Task: estimate the r²SCAN result for LuScY2O6 (space group Cm).
Answer: static dielectric constant 28

Task: estimate the GGA-PBEsol result for chalcopyrite silver gallium sulfide (space group I-42d, no. 122) (remark: doubtful).
Answer: static dielectric constant 10
In the lab, it shows a static permittivity of 8.37 (chalcopyrite).

Q: What does GGA-PBEsol give for SnGe2SiO8 (space group Pm, no. 6)?
A: The static dielectric constant is 13.

Q: What does GGA-PBE give for Ga2AlP2As (space group P3m1, no. 156) (remark: doubtful)?
A: The static dielectric constant is 13.

Q: What does GGA-PBE give for SiGeN2O (space group Cc)?
A: The static dielectric constant is 7.

Task: estimate the GGA-PBEsol result for ordered Cs0.75Rb0.25Cl (space group Im-3m, no. 229).
Answer: static dielectric constant 9

Task: estimate the GGA-PBE result for Al3P2As (space group Pmn2_1, no. 31).
Answer: static dielectric constant 11

Task: estimate the GGA-PBEsol result for Mg2CdZnO4 (space group P3m1, no. 156) (remark: doubtful).
Answer: static dielectric constant 8